First-principles data

At the MACE-MPA-0 (machine-learned potential) level, a sheet of FeNiI2Br2 (remark: doubtful: the cell and its end members may not have kept one structure) shows a mixing enthalpy ΔH_mix with respect to NiIBr and FeIBr in the same 2D structure of -0.564 meV atom⁻¹.